Calculated properties

HISS run on Si dangling bond backed by three Si atoms near the interface of SiO2 on Si0.75Ge0.25(001) under strain to Si, 0.8 Å into the Si0.75Ge0.25 from interface 2, total charge +1, reaction: Si-H + H on an anion → bare Si + H2 (remark: one path at one site in one model; the H2 is bound to the site; the same calculation in HSE06 missed its lab check) finished: ΔE of the transition state vs. lone neutral DB, free H2 and one hole at E_VBM(Si0.75Ge0.25) = 0.52 eV, product-state energy referenced to the neutral dangling bond alone, gaseous H2 and a hole at the valence band edge of Si0.75Ge0.25 = 0.20 eV